Formula & Case & Method & Remark & Log10 of the equilibrium fractional coverage by the intact molecule, ignoring reactions (400 °C) \\
\hline
bare TiN(100) & Si2Cl6 adsorbed on a full inhibitor layer of butanethiol (bound by BuSH → C4H9S* + ½ H2; 5.6 per nm²), less one molecule per cell,, 1.78 nm² cell, gas at 10 Pa & transition-state theory on rev-vdW-DF2//r²SCAN+rVV10 & not checked against measurements; the reference layer relaxed to a lower form; with estimated vibrations & -10.8 \\